- bare rutile TiO2(110), C atom (in C2H6In; bonded to 3 H and In; one of 2 alike) of the adsorbed product of the step InMe3 → InMe2* + Me*, coverage 0.87 per nm²: PBEsol ΔSCF on r²SCAN+rVV10 geometries (remark: its lab check passed, but had no case like this; the product may have lower forms) C 1s binding energy (referenced to the vacuum level of the adsorbate-free surface, calibrated to one measured line) 289.62 eV
- (100) face of germanium in the 2×1 reconstruction, with each dimer passivated by one OH and one H and OH confined to one side of the row, etch step (*Ge)2(*GeH)Ge(OH) + HF(g) → (*Ge)(*GeH)GeF(OH) + *GeH (HF breaking the Ge-Ge back bond), Ge with initial-state bonds to O at 1.80 Å and to Ge at 2.44, 2.45 and 2.52 Å, 2.44 Å bond cleaving, in a 1.28 nm² cell: r²SCAN+rVV10 ΔZPE‡ (relative to the adsorbed state) -0.09 eV, zero-point energy correction to the TS energy with respect to the isolated reactants 0.00 eV, zero-point vibrational energy (ZPVE) correction to the pre-reaction adsorption energy 0.09 eV, ΔZPE of reaction, from isolated reactants to product 0.02 eV
- amorphous In-Ga oxide (In:Ga = 1:2), O atom (bonded to 1 In and 2 Ga at 1.83 to 2.23 Å), defect-free, quenched sample 8: r²SCAN with semicore states (remark: such values missed their lab check; a learned potential made the glass) ¹⁷O quadrupolar coupling constant C_Q -3.65 MHz
- [Sr(C<sub>4</sub>H<sub>5</sub>O<sub>6</sub>)(H<sub>2</sub>O)<sub>7</sub>]+ in aqueous media, dodecahedral, singlet, ligand bound by 1 carboxyl O, protonated at alcohol O ×2 and carboxyl O; ligand, in any protonation state: L-tartrate: ωB97M-V/SMD//B3LYP-D4 with no outer waters WBI of the Sr–O bond to the ligand's carboxyl group 0.06, smallest WBI between Sr and a coordinated water molecule 0.04, largest Sr–water Wiberg bond order 0.05
- La,Ta-codoped polar orthorhombic ZrO<sub>2</sub> (Pca2₁) with 6.25% La and 6.25% Ta on the cation sites, epitaxial constraint: polar phase (001), biaxial strain 0%, orientation of lowest energy for this phase, 1 SQS, Zr<sub>28</sub>La<sub>2</sub>Ta<sub>2</sub>O<sub>64</sub>: r²SCAN+rVV10 average effective coordination number of La 6.9, mean bond distance of La to its bonded neighbours 2.376 Å, average effective coordination number of Zr 6.7, mean bond distance of Zr to its bonded neighbours 2.148 Å, average effective coordination number of Ta 6.5, mean bond distance of Ta to its bonded neighbours 2.044 Å
- RhCl(PF3)2* → RhCl(PF3)* + PF3* on Rh(111) precovered with 23.5 B atoms/nm², 1.57 nm² of surface per periodic cell: r²SCAN+rVV10//rev-vdW-DF2 (remark: the same calculation in rev-vdW-DF2 missed its lab check on clean surfaces' barriers; the layer has a lower arrangement that the search missed; the barrier may be far too high, as the path may not begin at the reactant's lowest pose; the surface itself rearranges; the search may have missed a lower arrangement of the layer; the slab's lower magnetic state isn't used; the clean surface's value is doubtful) ΔE<sub>a</sub>,app (covered − clean), with gas-phase reference states 0.60 eV
- hydroxylated (0001) surface of α-Al<sub>2</sub>O<sub>3</sub> with a bridging OH density of 15.3 nm⁻², O atom (in C4H10AlO; bonded to C and Al; accepting an H bond from O) of the adsorbed product of the step O-AlEt2* + H2O2 → O-AlEt(OEt)* + H2O (earlier: AlEt3 monomer binds at O-H and loses Et as C2H6), coverage = 0.73/nm2: PBEsol ΔSCF on r²SCAN+rVV10 geometries (remark: its lab check passed, but had no case like this; the product may have lower forms) O 1s binding energy (referenced to the vacuum level of the adsorbate-free surface, calibrated to one measured line) 535.35 eV, ΔBE(O 1s) vs. the substrate peak 1.01 eV
- initially bare 4H-SiC(11-20), after adsorbing 29.8 F per nm², removal of one surface atom as CF4(g), 1.07 nm² cell: r²SCAN+rVV10 (remark: not checked against measurements; a rebuilt layer, which a real surface needn't reach; an upper bound; not fully relaxed) removal energy of the most easily removed site found, with surface species providing any ligands 9.13 eV
- α-cristobalite SiO2(101) with 4.9 single silanols per nm², band of the Si-O stretch of OH bonded to Si (mixed with the motion of the slab's own bonds; bend of OH bonded to Si; the higher in wavenumber of 2 such; one mode per cell) at the reacting site before the step B-O-H* + Hf(NMe2)4 → B-O-Hf(NMe2)3* + HNMe2 (earlier: BCl3 binds at O-H and loses Cl as HCl, then H2O replaces the grafted group's Cl with OH, releasing HCl (twice)), 1.6 nm² cell: DFT-PBEsol mean length of the bonds involved in the stretch 1.616 Å
- F on N's site with added H near the interface of SiO2 on the polar faces of GaN, SiO<sub>2</sub>/GaN interface 1, gallium-polar (0001) orientation of the GaN, 3.2 Å into the GaN: HISS (remark: one site in one model; an unsure charge correction; its depth differs with its charge; not checked against measurements) E<sub>bind</sub>(H) (relative to the isolated atom, ε<sub>F</sub> at the VBM of GaN, positive if exothermic) 3.61 eV
- amorphous SiOCN with 11% H (modelled as Si40O40N18C10H14), reaction Si-C + H2S → Si-SH + H-C of one molecule with one Si-C bond, at one 2.03 Å bond picked for a low transition state, with the attacked Si bonded to 1 O, 1 N and 2 C, and the leaving C to 4 Si at angles of 99°, 115° and 116° to the bond: r²SCAN on r²SCAN+rVV10 geometries (remark: the same calculation in r2SCAN+rVV10 missed its lab check on reaction energies; the glass is a bond-switching model) energy of the product minus that of the free molecule plus the empty glass 0.57 eV
- AlN(10-10) with one OH on each surface Al atom and one H on each surface N atom, Mo atom (bonded to 2 O and 2 Cl, and to 2 O of the surface) of intact adsorbed MoO2Cl2, coverage = 1.08/nm2: r²SCAN+rVV10 (remark: the surface is metastable, as it has a lower form) molybdenum–oxygen bond length 1.68 Å, Mo-Cl bond length (min) 2.36 Å, largest bonded Mo–Cl distance 2.42 Å, distance from adsorbate Mo to the bonded surface O atom 2.32 Å, vertical offset Δz from the highest non-H atom of the pre-adsorption surface 1.8 Å
- the reaction N2O* → N2* + O* on Mo(110) precovered with 1.8 CH2CHCHCH2 per nm², 1.12 nm² cell: harmonic transition-state theory on RPBE//rev-vdW-DF2 (remark: the layer rearranges into a higher form than its reference, and a lower one may exist; an adsorbed state may be short-lived; it may split as it lands; the layer has a lower arrangement that the search missed; no saddle, as the path falls straight to the products) log10(k<sub>f</sub>/s⁻¹) at 200 °C 12.8, log10(k<sub>f</sub>/s⁻¹) at 300 °C 12.8, log10(k<sub>f</sub>/s⁻¹) at 400 °C 12.8
- a shorted capacitor of polar (Pca21) ZrO2 (001) between Mo(110) electrodes, 8 cation planes thick, bcc Mo strained to fit the film, abrupt single-domain model, polarization counted from cubic fluorite, with 1/2 F added for each outermost cation at its top interface, polarized away from the top interface, at the interface that the polarization points away from: r²SCAN+rVV10 (remark: not checked against measurements) N<sub>contacts</sub>/A for O(film)–Mo(electrode) 17.5 per nm², shortest O(film)–Mo(electrode) distance 2.05 Å, mean contact distance between the film's oxygen and the electrode's molybdenum atoms 2.17 Å, N<sub>contacts</sub>/A for F(film)–Mo(electrode) 5.0 per nm², shortest F(film)–Mo(electrode) distance 2.18 Å, mean contact distance between the film's fluorine and the electrode's molybdenum atoms 2.27 Å
- HfSiO4 in I41/amd, P on Si's site next to a vacancy of Hf, charge 0, spin 1/2, about C1 symmetry, nucleus: O with 1 Si at 1.70 Å and 1 Hf at 2.36 Å, with the most spin: DFT-HSE06 (remark: this charge is never the stable one) smallest-magnitude principal value of the ¹⁷O hyperfine tensor 89.5 MHz, principal component of A(¹⁷O) with the second-largest magnitude 92.8 MHz, principal component of A(¹⁷O) with the largest absolute value -301 MHz, core spin-polarisation contribution to A<sub>iso</sub>(¹⁷O) 110 MHz
- the gas-phase dissociative electron attachment e⁻ + BMe2(Me-amd) → BMe(Me-amd)⁻ + CH3, Me-amd: N,N'-dimethylacetamidinato: B2GP-PLYP-D3(BJ)//ωB97X-D3(BJ) (remark: not checked against measurements) thermodynamic energy threshold E<sub>thr</sub> at 0 K 3.28 eV
- HfO2, recoiling O atom, monoclinic baddeleyite structure, axes a < b < c, β = 99°, bonded to 3 Hf, 192-atom cell at 0 K, kicked about 3° off [-100], 59° from pointing at a bonded neighbour, on a line that passes 1.0 Å from the Hf atom 3.4 Å ahead, one trajectory after a recoil of 42.8 eV: r²SCAN molecular dynamics (remark: the pseudopotentials are a few % off in the closest collision) recoil atom displacement after 2.48 fs 0.56 Å, recoil atom displacement after 3.98 fs 0.88 Å, recoil atom displacement after 5.53 fs 1.20 Å, recoil atom displacement after 8.27 fs 1.73 Å, recoil atom displacement after 12.55 fs 2.40 Å, recoil atom displacement after 18.43 fs 2.44 Å
- wurtzite ZnO, molybdenum-on-zinc substitution, spin magnetic moments of 1 and 2 μB in charge states +3 and +2, respectively: HISS + one-dimensional multiphonon theory with HSE06 coupling (remark: other routes probably dominate; such values missed their lab check badly, and real capture can be far faster) direct multiphonon electron capture cross-section at 300 K, charge state +3 2.1e-17 cm²
- SrTiO<sub>3</sub> (amorphous), reaction Sr-O + H2 → Sr-H + H-O of one molecule with one Sr-O bond, for cleavage of one typical Sr–O bond of length 2.48 Å, Sr center bound to 6 O, departing O bound to 1 Ti and 3 Sr, angles at O of 99°, 110° and 149° to the bond: transition-state theory on r²SCAN+rVV10 (remark: not checked against measurements; a learned potential made the glass; other bonds change too; may be several orders of magnitude too high; the search is unsure in glasses with a metal; reducing the cations instead may be far more favourable; the attacked bond doesn't fully break; no tunnelling or back reaction) base-10 logarithm of the unimolecular rate constant in s⁻¹ for reaction of the pre-reactive complex at 25 °C -10.5, log₁₀ of the pseudo-first-order rate constant per bond in s⁻¹, in equilibrium with gas at 1 bar and 25 °C -27.5
- amorphous ternary oxide containing gallium and zinc in a mole ratio of 1 to 5, O atom (of a hydroxyl; neighbours Ga at 1.93 Å (which has 4 O), Zn at 2.07 Å (4 O), Zn at 2.31 Å (5 O); H at 0.969 Å; 0.97 Å from the defect) at interstitial H (charge +1; as a hydroxyl; nearest metals Ga at 2.5 Å, Zn at 2.6 Å, Zn at 2.9 Å, Zn at 2.9 Å and Zn at 3.0 Å): DFT-r2SCAN (remark: not checked against measurements; a learned potential made the glass; without the cell's charged background, about 0.2 eV higher per unit of positive charge; with the core hole its sign may differ) initial-state O 1s core-level shift (CLS) from the mean O binding energy in the defect-free film 1.42 eV, O 1s BE shift (initial state only, same atom, defective minus pristine) 1.87 eV
- amorphous phase of In-Ga-Zn-O with 3:1:1 cation stoichiometry, O atom (neighbours Ga at 1.85 Å (which has 4 O), In at 2.11 Å (6 O), In at 2.19 Å (4 O); 2.78 Å from the defect) at interstitial H (charge -1; as H on metal; nearest metals In at 1.8 Å, In at 1.9 Å, In at 3.1 Å, In at 3.3 Å and Ga at 3.4 Å): LAK ΔSCF on r²SCAN geometries (remark: not checked against measurements; a learned potential made the glass; usually not the lowest form at this charge; without the cell's charged background, about 0.2 eV higher per unit of positive charge) core-electron binding energy shift ΔCEBE of O 1s from the O mean in the defect-free film -0.23 eV
- LaAlO<sub>3</sub> (amorphous), reaction Al-O + H2 → Al-H + H-O of one molecule with one Al-O bond, site: 1.76 Å Al–O bond (typical), attacked Al CN 4 (O), leaving O with 2 Al and 1 La neighbours at 113° and 125° to the bond, molecule present, not yet reacted: r²SCAN+rVV10 (remark: a learned potential made the glass; other bonds change too) distance between the attacked Al and the leaving O 1.77 Å, internuclear distance r between the target aluminum and the molecule's hydrogen atom that attacks it 2.68 Å, interatomic distance between the reacting molecule's attacking H and the migrating H 0.76 Å, O(leaving)–H(transferred) distance 2.55 Å
- an O vacancy near the interface of GeO2 on Ge(111), 3.6 Å into the amorphous GeO2 from interface 1, at a site bonded to 2 Ge: DFT-HSE06 (remark: one site in one model; one charge is only metastable; this method missed its lab check; includes rebonding) total mass-weighted displacement, 0/-2 18.0 amu^½ Å
- hydroxylated β-Ga2O3(010), with 5.8 terminal OH and 5.8 bridging OH per nm², Si atom (in Cl5Si2; bonded to 3 Cl and Si) of the adsorbed product of the step O-H* + Si2Cl6 → O-Si(SiCl3)Cl2* + HCl (SiCl3 = trichlorosilyl), coverage 0.73 per nm²: PBEsol ΔSCF on r²SCAN+rVV10 geometries (remark: its lab check passed, but had no case like this; the product may have lower forms) Si 2p3/2 binding energy (referenced to the vacuum level of the adsorbate-free surface, calibrated to one measured line) 107.47 eV
- interstitial C near the interface of Al2O3 on 4H-SiC(0001), 2.8 Å into the amorphous Al2O3 from interface 1, the Si face, (0001), of 4H-SiC against Al2O3, bonded to 1 Al + 2 O at charge +2, bonded to 2 Al + 1 H + 1 O at charge -2: HISS (remark: one site in one model; its rebonding leaves an atom further out short of a bond; the defect moves or rebonds away from this site; its depth differs with its charge; the same calculation in HSE06 missed its lab check) E(+2/0) − E<sub>V</sub> in terms of the 4H-SiC valence band edge 1.33 eV
- interstitial H in non-crystalline In-Ge oxide of metal ratio In:Ge = 5:1, simulation cell of 155 atoms, sample ID 4, Fermi level at the conduction band bottom, energies vs. ½H<sub>2</sub>: DD-PBE0 (remark: a learned potential made the glass; not checked against measurements) E<sub>f</sub> at the most stable site (q = +1) -1.07 eV, most-stable-site formation energy (charge -1, only hydridic H counted at -1) 0.44 eV
- bare amorphous InGaZnO4, one impact of a neutral 5 eV Cl atom, incident along the normal, aimed at a point 0.1 Å from the highest In atom, on a line that passes 1.69 Å from O at the top and 0.10 Å from In 1.2 Å below the top, slab at 0 K, depths below the host's highest atom, negative above it: r²SCAN molecular dynamics (remark: one trajectory, not a mean; a learned potential made the glass) distance from the impinging particle to its closest neighbor after 1.3 fs of simulation time 3.39 Å, distance from the impinging particle to its closest neighbor after 13.1 fs of simulation time 2.84 Å, distance from the impinging particle to its closest neighbor after 24.6 fs of simulation time 2.35 Å, distance from the impinging particle to its closest neighbor after 36.4 fs of simulation time 2.04 Å, distance from the impinging particle to its closest neighbor after 47.5 fs of simulation time 1.88 Å, distance from the impinging particle to its closest neighbor after 64.3 fs of simulation time 2.44 Å
- reaction of [Rh(H<sub>2</sub>O)<sub>6</sub>]³⁺ with C<sub>3</sub>H<sub>4</sub>N<sub>2</sub> in water to yield [Rh(C<sub>3</sub>H<sub>4</sub>N<sub>2</sub>)(H<sub>2</sub>O)<sub>5</sub>]³⁺ and H<sub>2</sub>O, ligand, in any protonation state: imidazole: r²SCAN-D4/SMD//B3LYP-D4 with 12 explicit outer waters (remark: the same calculation in ωB97M-V/SMD missed its lab check; the method's mean absolute error on like measurements is 2.9 log units) log10 of the complex formation constant at 25 °C 12.1
- monolayer SnS2 on a polar monolayer of CuGaP2Se6, √3×√3 on 1×1 cells, rotated by 30°, the polar layer strained to fit, the polar layer's dipole away from SnS2, which lies on its side without the Cu: optB86b-vdW (remark: not checked against measurements) VB edge position relative to E<sub>vac</sub> on the upper side -6.009 eV, conduction-band minimum (CBM) measured from the upper-surface vacuum level -5.353 eV
- the reactant complex of the gas-phase ligand exchange IrH(CO)4 + Zn(C2H5)2 → Ir(C2H5)(CO)4 + ZnH(C2H5), singlet: ωB97X-D3(BJ) entropy minus the summed entropies of the isolated reactants, all at 1 bar and 298 K -173.4 J/(mol K), Hirshfeld fragment charge (first reactant) 0.14 e
- Sn at the coincidence interface of Ir(111) with β-Si3N4(0001), one solute atom per 1.60 nm², matched at 25:3 surface cells, rotated by 30°, Si3N4 strained by 3.2% and 3.2%: DFT-PBEsol (remark: not checked against measurements; an idealized interface, with no sites tried inside the Si3N4) minimum segregation energy over all sites, relative to a substitutional site in bulk Ir (negative if bound) -1.69 eV
- OH/NH-terminated β-Si<sub>3</sub>N<sub>4</sub>(0001) (6.0 OH/nm², 6.0 NH/nm²), etch step (*N)Si(OH)3 + H2O(g) → *NH + Si(OH)4(g) (H2O breaking the last Si-N back bond, with a neighbouring group of the surface as the proton's relay; once the site has reacted with 2 H2O), computational cell spanning 1.50 nm² in the surface plane: r²SCAN+rVV10 (remark: one edge is a state of the slab's back; the reference surface relaxed to a lower form; the surface is metastable, as it has a lower form) E<sub>HOMO</sub> (slab, before reaction, vs. vacuum) -6.48 eV, lowest unoccupied orbital energy of the initial slab on the absolute vacuum scale -1.83 eV, position of the slab's highest occupied electronic level after the step and loss of any gaseous product (vacuum level set to zero) -5.90 eV, lowest unoccupied orbital energy ε<sub>LUMO</sub> of the slab relative to E<sub>vac</sub> (post-step, any volatile product removed) -1.26 eV